Calculated properties

C$_{19}$H$_{14}$FN$_3$O$_3$ (#2) by r2SCAN + SOC → valence spin splitting 0.00 meV, valence spin splitting coefficient α 0.00 eV Å, conduction spin splitting 0.00 meV, conduction spin splitting coefficient α 0.00 eV Å
Ba$_2$CaZn (#123) by r2SCAN → reflectance (450 nm) 54 %, reflectance (550 nm) 55 %, reflectance (633 nm) 65 %, reflectance (650 nm) 66 %